First-principles data

tetragonal hafnium tetrafluoride | r²SCAN | vibrational free energy (50 K) 56 meV/atom | vibrational free energy (100 K) 55 meV/atom | vibrational free energy (200 K) 45 meV/atom | vibrational free energy (298 K) 27 meV/atom | vibrational free energy (600 K) -67 meV/atom | vibrational free energy (1000 K) -249 meV/atom
Ca3 H2 Sn1 (Cmcm) | r²SCAN | vibrational free energy (50 K) 78 meV/atom | vibrational free energy (100 K) 75 meV/atom | vibrational free energy (200 K) 60 meV/atom | vibrational free energy (298 K) 37 meV/atom | vibrational free energy (600 K) -67 meV/atom | vibrational free energy (1000 K) -257 meV/atom
K1 Nb1 S2 (P63/mmc) | r²SCAN | vibrational free energy (50 K) 43 meV/atom | vibrational free energy (100 K) 41 meV/atom | vibrational free energy (200 K) 28 meV/atom | vibrational free energy (298 K) 5 meV/atom | vibrational free energy (600 K) -105 meV/atom | vibrational free energy (1000 K) -309 meV/atom
Mg2GeO4 (Imma) | r²SCAN | vibrational free energy (50 K) 78 meV/atom | vibrational free energy (100 K) 78 meV/atom | vibrational free energy (200 K) 73 meV/atom | vibrational free energy (298 K) 62 meV/atom | vibrational free energy (600 K) -6 meV/atom | vibrational free energy (1000 K) -150 meV/atom
PrCuIn (P-62m) | r²SCAN | vibrational free energy (50 K) 19 meV/atom | vibrational free energy (100 K) 12 meV/atom | vibrational free energy (200 K) -15 meV/atom | vibrational free energy (298 K) -55 meV/atom | vibrational free energy (600 K) -220 meV/atom | vibrational free energy (1000 K) -499 meV/atom
Cl2 H8 N4 Zn1 (C2/m) | r2SCAN+rVV10 | vibrational free energy (50 K) 216 meV/atom | vibrational free energy (100 K) 215 meV/atom | vibrational free energy (200 K) 207 meV/atom | vibrational free energy (298 K) 196 meV/atom | vibrational free energy (600 K) 138 meV/atom | vibrational free energy (1000 K) 24 meV/atom
Cu1 In1 Mg2 S4 (I-42m) | r²SCAN | vibrational free energy (50 K) 40 meV/atom | vibrational free energy (100 K) 37 meV/atom | vibrational free energy (200 K) 21 meV/atom | vibrational free energy (298 K) -5 meV/atom | vibrational free energy (600 K) -124 meV/atom | vibrational free energy (1000 K) -342 meV/atom
FeZr3F15 (R-3c) | r2SCAN+U | vibrational free energy (50 K) 56 meV/atom | vibrational free energy (100 K) 54 meV/atom | vibrational free energy (200 K) 44 meV/atom | vibrational free energy (298 K) 27 meV/atom | vibrational free energy (600 K) -67 meV/atom | vibrational free energy (1000 K) -248 meV/atom
F2 Se3 Sn1 Sr2 (Pnma) | r²SCAN | vibrational free energy (50 K) 27 meV/atom | vibrational free energy (100 K) 23 meV/atom | vibrational free energy (200 K) 1 meV/atom | vibrational free energy (298 K) -32 meV/atom | vibrational free energy (600 K) -177 meV/atom | vibrational free energy (1000 K) -428 meV/atom
RbErZnTe3 (Cmcm) | r2SCAN+rVV10 | vibrational free energy (50 K) 17 meV/atom | vibrational free energy (100 K) 9 meV/atom | vibrational free energy (200 K) -22 meV/atom | vibrational free energy (298 K) -65 meV/atom | vibrational free energy (600 K) -241 meV/atom | vibrational free energy (1000 K) -534 meV/atom
Cs2CoO3 (Cmce) | r2SCAN+U | vibrational free energy (50 K) 44 meV/atom | vibrational free energy (100 K) 39 meV/atom | vibrational free energy (200 K) 19 meV/atom | vibrational free energy (298 K) -11 meV/atom | vibrational free energy (600 K) -142 meV/atom | vibrational free energy (1000 K) -373 meV/atom
Al1 Bi1 O6 Ru1 (P42nm) | r²SCAN | vibrational free energy (50 K) 73 meV/atom | vibrational free energy (100 K) 72 meV/atom | vibrational free energy (200 K) 65 meV/atom | vibrational free energy (298 K) 51 meV/atom | vibrational free energy (600 K) -26 meV/atom | vibrational free energy (1000 K) -183 meV/atom
TiFeRuGe (F-43m) | r²SCAN | vibrational free energy (50 K) 42 meV/atom | vibrational free energy (100 K) 40 meV/atom | vibrational free energy (200 K) 29 meV/atom | vibrational free energy (298 K) 7 meV/atom | vibrational free energy (600 K) -100 meV/atom | vibrational free energy (1000 K) -300 meV/atom
CaMg2MnSe4 (I4/mmm) | r²SCAN | vibrational free energy (50 K) 27 meV/atom | vibrational free energy (100 K) 22 meV/atom | vibrational free energy (200 K) 1 meV/atom | vibrational free energy (298 K) -31 meV/atom | vibrational free energy (600 K) -174 meV/atom | vibrational free energy (1000 K) -423 meV/atom
c-Zr3N4 (I-43d) | r²SCAN | vibrational free energy (50 K) 69 meV/atom | vibrational free energy (100 K) 68 meV/atom | vibrational free energy (200 K) 60 meV/atom | vibrational free energy (298 K) 46 meV/atom | vibrational free energy (600 K) -34 meV/atom | vibrational free energy (1000 K) -195 meV/atom
Sb8 Te9 (R-3m) | r2SCAN+rVV10 | vibrational free energy (50 K) 15 meV/atom | vibrational free energy (100 K) 7 meV/atom | vibrational free energy (200 K) -26 meV/atom | vibrational free energy (298 K) -70 meV/atom | vibrational free energy (600 K) -250 meV/atom | vibrational free energy (1000 K) -550 meV/atom
Ag2 Mg1 S1 Se3 Si1 (Cm) | r²SCAN | vibrational free energy (50 K) 32 meV/atom | vibrational free energy (100 K) 26 meV/atom | vibrational free energy (200 K) 2 meV/atom | vibrational free energy (298 K) -31 meV/atom | vibrational free energy (600 K) -177 meV/atom | vibrational free energy (1000 K) -429 meV/atom
Ca2Cr2O7 (C2/m) | r2SCAN+U | vibrational free energy (50 K) 66 meV/atom | vibrational free energy (100 K) 64 meV/atom | vibrational free energy (200 K) 53 meV/atom | vibrational free energy (298 K) 35 meV/atom | vibrational free energy (600 K) -58 meV/atom | vibrational free energy (1000 K) -237 meV/atom
Cu3 Mn1 S2 Se2 (Cmm2) | r²SCAN | vibrational free energy (50 K) 33 meV/atom | vibrational free energy (100 K) 29 meV/atom | vibrational free energy (200 K) 10 meV/atom | vibrational free energy (298 K) -19 meV/atom | vibrational free energy (600 K) -152 meV/atom | vibrational free energy (1000 K) -387 meV/atom
Cu1 Pt2 S4 (P2/m) | r²SCAN | vibrational free energy (50 K) 43 meV/atom | vibrational free energy (100 K) 40 meV/atom | vibrational free energy (200 K) 26 meV/atom | vibrational free energy (298 K) 2 meV/atom | vibrational free energy (600 K) -111 meV/atom | vibrational free energy (1000 K) -320 meV/atom
wurtz-stannite copper cadmium tin sulfide | r²SCAN | vibrational free energy (50 K) 34 meV/atom | vibrational free energy (100 K) 29 meV/atom | vibrational free energy (200 K) 9 meV/atom | vibrational free energy (298 K) -21 meV/atom | vibrational free energy (600 K) -155 meV/atom | vibrational free energy (1000 K) -392 meV/atom
Ag1 Cr1 Cu1 F6 (C2/c) | r2SCAN+U | vibrational free energy (50 K) 49 meV/atom | vibrational free energy (100 K) 46 meV/atom | vibrational free energy (200 K) 31 meV/atom | vibrational free energy (298 K) 8 meV/atom | vibrational free energy (600 K) -103 meV/atom | vibrational free energy (1000 K) -307 meV/atom
RbTlMgF4 (I4mm) | r²SCAN | vibrational free energy (50 K) 38 meV/atom | vibrational free energy (100 K) 33 meV/atom | vibrational free energy (200 K) 14 meV/atom | vibrational free energy (298 K) -15 meV/atom | vibrational free energy (600 K) -145 meV/atom | vibrational free energy (1000 K) -375 meV/atom
Ag2 Se2 Sn1 Te1 (Cmc21) | r2SCAN+rVV10 | vibrational free energy (50 K) 18 meV/atom | vibrational free energy (100 K) 9 meV/atom | vibrational free energy (200 K) -24 meV/atom | vibrational free energy (298 K) -68 meV/atom | vibrational free energy (600 K) -247 meV/atom | vibrational free energy (1000 K) -544 meV/atom